Calculated properties

RPBE//r2SCAN+rVV10 run on α-cristobalite SiO2(101) with 4.9 F per nm², ligand transfer F* + Zn(acac)2 → acac* + ZnF(acac), which hands acac to a top Si atom (originally bonded to 3 O and 1 F), 1.63 nm² cell (remark: not checked against measurements) finished: binding energy of the reactant on the surface before reaction (negative if bound) = 0.53 eV, reaction energy ΔE = E(separated products) − E(separated reactants) = 1.42 eV
ωB97M-V//r2SCAN+rVV10 run on (111) surface of diamond covered with hydrogen except at the reaction site, reaction H(g) + SiH3* → SiH2* + H2(g) (abstraction by a radical) at a surface C atom, H on an adjacent C, 0.88 nm² surface cell (remark: not checked against measurements) finished: pre-reaction adsorption energy, negative when bound = 0.08 eV, net reaction energy including product desorption, from separated reactants to separated products = -0.60 eV, ΔE_rxn from the separated reactants to the adsorbed products, prior to desorption = -0.65 eV, desorption energy of the gaseous product = 0.05 eV
rev-vdW-DF2//r2SCAN+rVV10 run on (0001)-oriented beta-Si3N4 with surface concentrations of 6.0 NH2/nm2 and 6.0 NH/nm2, reaction N-WF3(NH2)2* + NH3 → N-WF2(NH2)3* + HF (co-reactant's ligand exchange; following N-H* + WF6 → N-WF5* + HF and then N-WF5* + NH3 → N-WF4(NH2)* + HF and then N-WF4(NH2)* + NH3 → N-WF3(NH2)2* + HF; the grafted W is bonded to one N of the surface; one surface proton has also moved), cell area 1.50 nm² (remark: not checked against measurements; includes a rearrangement of the surface; other bonds change too) finished: reactant Ead (negative for exothermic adsorption) = -0.54 eV
RPBE//r2SCAN+rVV10 run on hydroxylated α-Al2O3(0001), with 15.3 bridging OH per nm², reaction O-AlEt2* + O3 → O-AlEt(CH2CH2-OOOH)* (oxidant's insertion; following O-H* + AlEt3 → O-AlEt2* + C2H6; the grafted Al is bonded to one O and one OH of the surface), 1.37 nm² cell (remark: not checked against measurements; its electronic state is in doubt) finished: pre-reaction adsorption energy, negative when bound = -0.13 eV
r2SCAN+rVV10 run on Cl-Si(100) surface (2×1, 1 Cl on each dimer atom), etch step (*Si)2(*SiCl)SiCl + HCl(g) → (*Si)(*SiCl)SiCl2 + *SiH (HCl breaking the Si-Si back bond; doped with As; As in place of a subsurface Si, two bonds from the site), cell area 1.18 nm² (remark: not checked against measurements; a state is metallic, and so sensitive to the k-mesh) finished: initial-state adsorption energy Ead (negative for binding) = -0.17 eV, E(product) − E(separated reactants) at the best site found = 0.14 eV
r2SCAN+rVV10 run on I-Ge(100) surface (2×1, 1 I on each dimer atom), etch step (*Ge)2(*GeI)GeI + HI(g) → (*Ge)(*GeI)GeI2 + *GeH (HI breaking the Ge-Ge back bond), cell area 1.28 nm² (remark: not checked against measurements) finished: initial-state adsorption energy Ead (negative for binding) = -0.23 eV, product energy minus the sum of the isolated reactant energies = 1.08 eV, E(product) − E(separated reactants) at the best site found = 0.92 eV
HSE06-D3(BJ)//r2SCAN+rVV10 with a CCSD(T) cluster correction run on dimerized Si0.5Ge0.5(100)-(2×1) with all dimer atoms singly capped by chlorine, etch step (*Si)2GeCl2 + HCl(g) → (*Si)GeCl3 + *SiH (HCl breaking the Ge-Si back bond; once the site has reacted with 1 HCl), Ge site with initial bond lengths Ge-Cl 2.17, 2.19 Å and Ge-Si 2.41, 2.43 Å, breaking the 2.43 Å bond, 1.22 nm² cell (remark: not checked against measurements; includes the strain of a crowded layer; one random arrangement of the alloy) finished: initial-state adsorption energy Ead (negative for binding) = -0.18 eV, product energy minus the sum of the isolated reactant energies = -0.29 eV
rev-vdW-DF2//r2SCAN+rVV10 run on (-111) surface of monoclinic HfO2, hydroxylated with 2.3 terminal and 2.3 bridging OH per nm², reaction O-H* + PCl3 → O-PCl2* + HCl (first ligand exchange), cell area 1.31 nm² (remark: not checked against measurements) finished: reactant Ead (negative for exothermic adsorption) = -0.81 eV, reaction energy after byproduct desorption, relative to the separated reactants = -1.18 eV